Crystal & Space group & Functional & Compression modulus [GPa] \\
\hline
Mg15ZnS16 & Im-3m & r2SCAN meta-GGA & 81 \\
CsZr4N5 & R-3m, no. 166 & r2SCAN meta-GGA & 162 \\
Ru4Pt3 & I4/mmm, no. 139 & r2SCAN meta-GGA & 302 \\
Mg4Ag11Be & Amm2, no. 38 & r2SCAN meta-GGA & 88 \\
LaPt3Au2 & R3m, no. 160 & r2SCAN meta-GGA & 162 \\
Te4S5 & C2, no. 5 & r2SCAN+rVV10 & 21 \\
Hf2Zr4Pb2SnC4 & P-6m2, no. 187 & DFT (PBEsol) & 123 \\
TiZnAl17As19 & P1, no. 1 & r2SCAN+rVV10 & 77 \\
Sr3NiCu3 & C2/m & r2SCAN meta-GGA & 33 \\
CeTi2O6 & C2/m & r2SCAN meta-GGA & 156 \\
MgMo2O5 & Cmcm, no. 63 & r2SCAN+U & 167 \\
TaNb3Ir5Ga & P2/m, no. 10 & DFT-LDA & 288 \\